Calculated properties

With rev-vdW-DF2//r²SCAN+rVV10, we obtain for the reaction [C2H3O2]* + WCl5 → Cl* + [C2H3O2]WCl4 at a full inhibitor layer of acetic acid (bound by AcOH + OH* → C2H3O2* + H2O; 3.4 per nm²), less one molecule per cell, on amorphous SiO2 with 4.1 OH per nm² (1.45 nm² cell) (remark: not checked against measurements; one patch of a glass that a learned potential made; the slab has a lower form) an energy of the adsorbed products relative to the separated reactants of -0.85 eV and a ΔEr for non-interacting reactants going to non-interacting products of -0.19 eV. Calculations on SiHI3* dissociation into SiHI2* and I* on the Si-terminated C49-TiSi2(021) surface (a < c < b) with rev-vdW-DF2 (remark: not checked against measurements; the surface itself rearranges) yield a ΔrE for separately adsorbed species of -1.75 eV. With optB88-vdW//rev-vdW-DF2, we obtain for the splitting of surface-bound NH2NH into surface-bound NHNH and one hydrogen adatom on the (001) face of beta-Mo2N terminated by molybdenum and nitrogen (remark: not checked against measurements) a ΔrE for separately adsorbed species of -0.68 eV. With r²SCAN+rVV10//rev-vdW-DF2, we obtain for the reaction CH4* → CH3* + H* on Al-terminated RuAl(100) precovered with 7.4 CH3 per nm² (A = 1.07 nm²) (remark: not checked against measurements; the layer rearranges into a higher form than its reference, and a lower one may exist) a ΔrE for separately adsorbed species of 0.60 eV. With rev-vdW-DF2 on r²SCAN+rVV10 geometries, we obtain for the reaction Si-Si + HF → Si-F + H-Si of one molecule with one Si-Si bond in amorphous SiOₓ with x = 1.75 (modelled as Si40O70) (at one 2.35 Å bond picked for a low product, with the attacked Si bonded to 3 O and 1 Si, and the leaving Si to 3 O and 1 Si at angles of 106°, 111° and 113° to the bond) (remark: the same calculation in r2SCAN+rVV10 missed its lab check on reaction energies; the glass is a bond-switching model) an energy change on reaction, starting from the free gas and the gas-free glass (negative when favoured) of -1.62 eV. Calculations on the reaction N-H* + HfCl4 → N-HfCl3* + HCl at a full inhibitor layer of hexafluoroacetylacetone (enol) (bound by Hhfac + NH2* → C5HO2F6* + NH3; 1.7 per nm²), less one molecule per cell, on amorphous Si3N4 with 4.3 NH2 and 4.3 NH per nm² (1.16 nm² cell) with ωB97M-V//r²SCAN+rVV10 (remark: not checked against measurements; its edge-sharing tetrahedra may be unusually reactive; one patch of a glass that a learned potential made; the slab has a lower form) yield a ΔEr for non-interacting reactants going to non-interacting products of -0.45 eV. Calculations on splitting of chemisorbed SiI2OH into adsorbed SiIOH and an iodine adatom on Si-terminated WSi2(112) with the tetragonal structure with optB88-vdW//rev-vdW-DF2 (remark: not checked against measurements) yield a ΔrE for separately adsorbed species of -0.40 eV. With rev-vdW-DF2//r²SCAN+rVV10, we obtain for the reaction Hf(NEtMe)4 → Hf(NEtMe)3* + NEtMe* (Hf(NEtMe)4 = tetrakis(ethylmethylamido)hafnium) at a full inhibitor layer of ethanol (bound by EtOH → C2H5O* + ½ H2; 4.7 per nm²), less one molecule per cell, on clean (111) facet of Cu (supercell area of 1.48 nm²) (remark: not checked against measurements; a product has no bond to the surface, and might desorb; includes a rearrangement of the surface; the inhibitors move aside, over an unknown barrier) an energy of the adsorbed products relative to the separated reactants of -1.07 eV. With optB88-vdW//r²SCAN+rVV10, we obtain for the reaction [C4H12NSi]* + Ru(tmm)(CO)3 → [C4H12NSi]Ru(tmm)(CO)2* + CO (Ru(tmm)(CO)3 = tricarbonyl(trimethylenemethane)ruthenium) at a full inhibitor layer of bis(dimethylamino)dimethylsilane (bound by SiMe2(NMe2)2 + H* → SiC4H12N* + C2H7N; 1.4 per nm²) on Cu2O(100) with a bridging OH density of 5.6 nm⁻², as a model of the native oxide on Cu (supercell area of 1.43 nm²) (remark: not checked against measurements) an energy of the adsorbed products relative to the separated reactants of 0.42 eV and a ΔEr for non-interacting reactants going to non-interacting products of 0.74 eV. Calculations on the reaction RuO4 → RuO3* + O* (dissociative adsorption) on unpassivated Mo(110) surface (surface supercell of 1.12 nm²) with rev-vdW-DF2//r²SCAN+rVV10 (remark: not checked against measurements; other bonds change too) yield a reaction energy relative to the separated reactants of -9.25 eV. Calculations on TaNBr_ad → TaBr_ad + N_ad on TaN(10-11) (ε phase, N termination) with r²SCAN+rVV10//rev-vdW-DF2 (remark: this method puts whole depositions too far uphill) yield a ΔrE for separately adsorbed species of 1.03 eV. With RPBE//r²SCAN+rVV10, we obtain for the reaction SiCl3* + H* → SiCl2* + HCl(g) (elimination from an adsorbed fragment; the group's Cl leaves with the other site's H, and its Si atom bonds to that site) at two bonded surface atoms (Si-SiCl3 and Si-H) on otherwise hydrogen-covered (110) surface of silicon (simulation cell of area 1.25 nm²) (remark: not checked against measurements) a reaction energy to the separated products of 1.88 eV, a reaction energy (to the adsorbed products, before desorption) of 2.01 eV and a gaseous product desorption energy of -0.12 eV.